MgIn2S4 in P3m1 | r2SCAN | theoretical Eg^dir: 0.29 eV
LiCa2Zn in Fm-3m | linear response in r²SCAN | EPC constant λ calculated with r2SCAN: 0.37
NiF3 in R-3 | r²SCAN+U fit to orders, mean field | Curie temperature TC in the mean-field approximation (energy-mapping method): 98 K
tetragonal BaCu2P4 in #139 | PBE | magnetic moment: 0.0 μB/atom
monoclinic MnO4ScTi in #15 | r²SCAN+U | magnetic moment: 0.0 μB/atom
cubic AlAu2Zr in #225 | r2SCAN | cell volume per atom: 18 Å³/atom
tetragonal BaCu5FeP2 in #123 | r²SCAN+rVV10 | crystal density: 6.58 g/cm^3 | energy relative to competing phases: 55 meV atom⁻¹ | cohesive energy Ec: 4.24 eV atom⁻¹ | electronic density of states at the Fermi level N(EF): 0.22 per eV per atom
hexagonal C2ClSc3 in #194 | r²SCAN+rVV10 | formation energy: -1.2 eV atom⁻¹
NaScSi2O6 in C2/c | r2SCAN | theoretical Eg^dir: 5.81 eV
Si in P41212, no spin | r2SCAN | crystal density: 2.26 g/cm^3 | cohesive energy Ec: 4.62 eV atom⁻¹ [expt.: Si (diamond, Fd-3m): cohesive energy = 456 kJ/mol; Si (phase not stated): density = 2.33 g/cm³ (77 K)]
rhombohedral BCu2Li10N5 in #166 | HSE06 | magnetic moment: 0.0 μB/atom
rhombohedral Al3PS3 in #166 | r²SCAN+rVV10 | crystal density: 2.71 g/cm^3 | energy relative to competing phases: 61 meV atom⁻¹ | cohesive energy Ec: 4.48 eV atom⁻¹
monoclinic Br8Lu2Sn in #12 | HSE06 | theoretical Eg^dir: 3.48 eV
cubic HoOs2Ta in #225 | PBE | crystal density: 17.20 g/cm^3 | electronic density of states at the Fermi level N(EF): 0.13 per eV per atom
rhombohedral Mo3V in #166, spin-paired calculation | r2SCAN | modulus of rigidity: 108 GPa | modulus of elasticity in tension: 284 GPa
orthorhombic CoMnN4Si2 in #17 | r2SCAN | crystal density: 4.56 g/cm^3 | cohesive energy Ec: 5.43 eV atom⁻¹
cubic HfInRh2 in #225 | r2SCAN (remark: the magnetic order is undecided) | magnetic moment: 0.1 μB/atom
monoclinic F5Mn2 in #12 | r²SCAN+U | lowest energy among non-FM spin configurations, referenced to FM: -8 meV per magnetic atom
tetragonal Cd2CsCuSe3 in #131 | HSE06 | theoretical Eg^dir: 0.82 eV
Ti6TlBi in Pm-3 | PBEsol | magnetic moment: 0.0 μB/atom
tetragonal BaS2Sr in #123 | r²SCANh | cell volume per atom: 30 Å³/atom
arsenopyrite-type RhP2 in P21/c | r²SCAN+rVV10 | crystal density: 6.08 g/cm^3 | energy relative to competing phases: -47 meV atom⁻¹ | cohesive energy Ec: 5.05 eV atom⁻¹ [expt.: density = 6.053 g/cm³ (arsenopyrite, 298 K)]
AlCrO2(OH)2 in P3m1 | r²SCAN+rVV10 | maximum local moment m_max: 2.34 μB | μ_0M_s: 0.00 T | lowest energy among non-FM spin configurations, referenced to FM: -44.4 meV per magnetic atom
layered lithium iron(III) oxide in #166 | r2SCAN | crystal density: 4.35 g/cm^3 | cohesive energy Ec: 4.85 eV atom⁻¹ [expt.: LiFeO2 (cubic, Fm-3m): density = 4.368 g/cm³ (single crystal)]
hexagonal AlIrTh in #189 | r2SCAN | magnetic moment: 0.0 μB/atom
trigonal CaSr2 in #164 | PBEsol | magnetic moment: 0.0 μB/atom
cubic Cl6CuRb2Sb in #225 | r²SCAN+rVV10 | theoretical energy gap: 0.8 eV
LiPF6 in R-3 | PBE | crystal density: 2.62 g/cm^3 | energy relative to competing phases: -44 meV atom⁻¹ | cohesive energy Ec: 4.23 eV atom⁻¹ [expt.: density = 2.84 g/cm³]
monoclinic Cl7Fe2Na in #4 | PBE | cell volume per atom: 36 Å³/atom
tetragonal CdEu4S5 in #87 | PBE | maximum local moment m_max: 6.68 μB | μ_0M_s: 1.27 T | magnitude of the spin polarisation P at the Fermi energy: 74 % | lowest energy among non-FM spin configurations, referenced to FM: 18 meV per magnetic atom
C14 Laves phase TiFe2 in P63/mmc | PBE | magnetic moment: 0.9 μB/atom
β-Na2S2 in P63/mmc | HSE06 | magnetic moment: 0.0 μB/atom